Calculated properties

hexagonal gallium nitride, N-site P next to a F interstitial defect, μ_tot(q = +2) = 1 μB, μ_tot(q = +1) = 0 μB, q = +1 in a metastable atomic configuration; DD-r2SCAN (remark: it has rearranged away from the named sites; one charge is never the lowest (negative U)); mass-weighted displacement ΔQ between the charge states (+2/+1) 2.79 amu^½ Å; largest displacement of an atom between the charge states (+2/+1) 0.34 Å
beta-silicon nitride, Si-site P next to the N vacancy, N sublattice position coordinated by 3 Si atoms, mean separation 1.74 Å, total spin magnetization 0 μB (charge state -2), 1 μB (charge state -3); r²SCAN (remark: it has rearranged away from the named sites); mass-weighted displacement ΔQ between the charge states (-2/-3) 4.36 amu^½ Å; largest displacement of an atom between the charge states (-2/-3) 0.57 Å
diamond cubic Si in Fd-3m, Al on Si's site next to S on Si's site, net spin 0 μB at charge +1 and 1 μB at charge 0; HSE06; mass-weighted displacement ΔQ between the charge states (+1/0) 2.13 amu^½ Å; largest displacement of an atom between the charge states (+1/0) 0.23 Å
monoclinic IGZO in P2/m, In-site W next to an O self-interstitial, ordered-cation cell, In site, coordination number 6 (O), d_avg = 2.19 Å, M = 1 μB (q = +2), M = 0 μB (q = +1), metastable at q = +1; DD-r2SCAN (remark: one charge is never the lowest (negative U)); mass-weighted displacement ΔQ between the charge states (+2/+1) 4.94 amu^½ Å; largest displacement of an atom between the charge states (+2/+1) 0.23 Å
wurtzite zinc oxide, O-site F next to the Zn vacancy, spin-polarized, total moment 1 μB at charge state 0 and 0 μB at charge state -1; r²SCAN; mass-weighted displacement ΔQ between the charge states (0/-1) 0.80 amu^½ Å; largest displacement of an atom between the charge states (0/-1) 0.06 Å
α-quartz silica in P3_221, Si-site Al next to a F interstitial defect, spin-polarized, total moment 1 μB at charge state +1 and 0 μB at charge state 0; r²SCAN (remark: the same atoms are lower as another defect; one charge would lose its carrier to a band; depends on the cell's size); mass-weighted displacement ΔQ between the charge states (+1/0) 1.08 amu^½ Å; largest displacement of an atom between the charge states (+1/0) 0.09 Å
wurtzite AlN in P63mc, B on Al's site next to interstitial H, net spin 0 μB at charge +1 and 1 μB at charge 0; HSE06 (remark: one charge is never the lowest (negative U)); mass-weighted displacement ΔQ between the charge states (+1/0) 1.17 amu^½ Å; largest displacement of an atom between the charge states (+1/0) 0.18 Å
rutile titanium dioxide in P4_2/mnm, Ti-site Y, spin-polarized, total moment 1 μB at charge state 0 and 0 μB at charge state -1; DD-r2SCAN (remark: depends on the cell's size); mass-weighted displacement ΔQ between the charge states (0/-1) 2.84 amu^½ Å; largest displacement of an atom between the charge states (0/-1) 0.20 Å
4H-silicon carbide, C-site B next to Si-site Mg, hk configuration, Si(h) and C(k) sites, total magnetic moment 1 μ_B for q = 0 and 0 μ_B for q = -1; r²SCAN (remark: one charge is never the lowest (negative U)); mass-weighted displacement ΔQ between the charge states (0/-1) 0.59 amu^½ Å; largest displacement of an atom between the charge states (0/-1) 0.05 Å
monoclinic hafnia in P2_1/c, Hf-site Al next to Hf-site Al, μ_tot(q = -1) = 1 μB, μ_tot(q = -2) = 0 μB, q = -1 in a metastable atomic configuration; DD-r2SCAN (remark: one charge is never the lowest (negative U)); mass-weighted displacement ΔQ between the charge states (-1/-2) 2.88 amu^½ Å; largest displacement of an atom between the charge states (-1/-2) 0.21 Å
α-Al2O3 in R-3c, interstitial Ni, net spin 2 μB at charge +2 and 1 μB at charge +1; r²SCAN; mass-weighted displacement ΔQ between the charge states (+2/+1) 1.48 amu^½ Å; largest displacement of an atom between the charge states (+2/+1) 0.17 Å
cubic diamond (carbon), Zn on a lattice site, spin-polarized, total moment 3 μB at charge state +1 and 2 μB at charge state 0; r²SCAN (remark: the spin is unsure); mass-weighted displacement ΔQ between the charge states (+1/0) 0.59 amu^½ Å; largest displacement of an atom between the charge states (+1/0) 0.05 Å
O interstitial near the GeO2–Ge(001) interface, Δz = 1.2 Å into Ge from interface 1, 2 Ge bonded in the 0 state, 2 Ge in the -2 state; HSE06 (remark: one site in one model; one charge is only metastable; the defect moves or rebonds away from this site; not converged with the cell's size; this method missed its lab check; includes rebonding); mass-weighted displacement ΔQ between the charge states (0/-2) 12.7 amu^½ Å
monoclinic gallium(III) oxide, O-site S, O sublattice position coordinated by 3 Ga atoms, mean separation 1.91 Å, total spin magnetization 1 μB (charge state +3), 0 μB (charge state +2); HSE06 (remark: one charge is never the lowest (negative U)); mass-weighted displacement ΔQ between the charge states (+3/+2) 2.97 amu^½ Å; largest displacement of an atom between the charge states (+3/+2) 0.18 Å
tetragonal zirconium silicate in I4_1/amd, Si-site P, spin-polarized, total moment 0 μB at charge state +1 and 1 μB at charge state 0; HSE06 (remark: one charge is never the lowest (negative U)); mass-weighted displacement ΔQ between the charge states (+1/0) 1.27 amu^½ Å; largest displacement of an atom between the charge states (+1/0) 0.09 Å
bixbyite In2O3 in Ia-3, Se on O's site, net spin 0 μB at charge +2 and 1 μB at charge +1; HISS (remark: one charge is never the lowest (negative U)); mass-weighted displacement ΔQ between the charge states (+2/+1) 4.82 amu^½ Å; largest displacement of an atom between the charge states (+2/+1) 0.36 Å
orthorhombic disilicon dinitride oxide in Cmc2_1, Si-site Mn, spin-polarized, total moment 4 μB at charge state -1 and 5 μB at charge state -2; HSE06; mass-weighted displacement ΔQ between the charge states (-1/-2) 2.17 amu^½ Å; largest displacement of an atom between the charge states (-1/-2) 0.25 Å
monoclinic ZrO2 in P21/c, N on O's site, on the O site with 3 Zr neighbours at a mean 2.09 Å, net spin 1 μB at charge +4 and 0 μB at charge +3, in a metastable form at charge +3; DD-r2SCAN (remark: it has rearranged away from the named sites; one charge is never the lowest (negative U)); mass-weighted displacement ΔQ between the charge states (+4/+3) 2.79 amu^½ Å; largest displacement of an atom between the charge states (+4/+3) 0.33 Å
rutile tin dioxide in P4_2/mnm, O-site C, spin-polarized, total moment 1 μB at charge state +3 and 0 μB at charge state +2; HISS (remark: it has rearranged away from the named sites; the same atoms are lower as another defect); mass-weighted displacement ΔQ between the charge states (+3/+2) 10.64 amu^½ Å; largest displacement of an atom between the charge states (+3/+2) 0.77 Å
h-boron nitride in P6_3/mmc, N-site O, spin-polarized, total moment 0 μB at charge state +1 and 1 μB at charge state 0; r²SCAN; mass-weighted displacement ΔQ between the charge states (+1/0) 2.09 amu^½ Å; largest displacement of an atom between the charge states (+1/0) 0.38 Å
rutile GeO2 in P42/mnm, Co on Ge's site, net spin 1 μB at charge 0 and 0 μB at charge -1; HISS; mass-weighted displacement ΔQ between the charge states (0/-1) 0.90 amu^½ Å; largest displacement of an atom between the charge states (0/-1) 0.06 Å
interstitial oxygen close to the interface between Al2SiO5 and GaN(0001), 0.0 Å into the amorphous Al2SiO5 from interface 2, the N face, (000-1), of GaN against Al2SiO5, bonded to 1 Al + 3 Ga at charge +2, bonded to 1 Ga + 2 Si at charge -2; HSE06 (remark: one site in one model; includes a wider rearrangement of the stack; the defect moves or rebonds away from this site; its depth differs with its charge; this method missed its lab check; includes rebonding); mass-weighted displacement ΔQ between the charge states (+2/0) 22.7 amu^½ Å
zinc-blende Si0.5Ge0.5, Si vacancy next to a H interstitial defect, ordered-alloy cell, N↑ − N↓ equivalent to 1 μB with defect charge 0 and 2 μB with defect charge -1; HSE06 (remark: the spin is unsure); mass-weighted displacement ΔQ between the charge states (0/-1) 3.86 amu^½ Å; largest displacement of an atom between the charge states (0/-1) 0.22 Å
cubic yttria in Ia-3, Y-site Bi, 6-coordinate Y site, mean Y–O bond length 2.28 Å, spin-only moments 0 μB (charge -2) and 1 μB (charge -3), charge -3 in a higher-lying local minimum; DD-r2SCAN (remark: one charge is never the lowest (negative U)); mass-weighted displacement ΔQ between the charge states (-2/-3) 5.13 amu^½ Å; largest displacement of an atom between the charge states (-2/-3) 0.42 Å
zinc-blende gallium arsenide in F-43m, As-site Te next to the As vacancy, spin-polarized, total moment 0 μB at charge state +2 and 1 μB at charge state +1; DD-r2SCAN (remark: one charge is never the lowest (negative U)); mass-weighted displacement ΔQ between the charge states (+2/+1) 5.77 amu^½ Å; largest displacement of an atom between the charge states (+2/+1) 0.61 Å
HfZrO4 in Pc, Sb on Hf's site, net spin 1 μB at charge -2 and 0 μB at charge -3, in a metastable form at charge -2; HISS (remark: one charge is never the lowest (negative U); the same atoms are lower as another defect); mass-weighted displacement ΔQ between the charge states (-2/-3) 4.66 amu^½ Å; largest displacement of an atom between the charge states (-2/-3) 0.41 Å
wurtzite beryllium oxide, Be vacancy, spin-polarized, total moment 2 μB at charge state 0 and 1 μB at charge state -1; HSE06; mass-weighted displacement ΔQ between the charge states (0/-1) 0.90 amu^½ Å; largest displacement of an atom between the charge states (0/-1) 0.16 Å
cubic indium phosphide in F-43m, In-site Tc, spin-polarized, total moment 1 μB at charge state +1 and 0 μB at charge state 0; HSE06; mass-weighted displacement ΔQ between the charge states (+1/0) 1.35 amu^½ Å; largest displacement of an atom between the charge states (+1/0) 0.04 Å
Ga interstitial at the a-SiO2/a-InGaZnO4 interface, structural model 2, 2.3 Å inside a-SiO2 from interface 2, O coordination number 4 (q = +3) and 1 (q = +1); HSE06 (remark: one site in one model; not converged with the cell's size; its depth differs with its charge; this method missed its lab check; includes rebonding); mass-weighted displacement ΔQ between the charge states (+3/+1) 34.0 amu^½ Å
S_O near the interface of monolayer MoS2 capped with amorphous HfO2, a-HfO2 side, 1.4 Å from interface 2, site with 3 Hf nearest neighbors; HSE06+D3(BJ) (remark: one site in one model; one charge is only metastable; includes a wider rearrangement of the stack; this method missed its lab check; includes rebonding); mass-weighted displacement ΔQ between the charge states (+2/+1) 21.3 amu^½ Å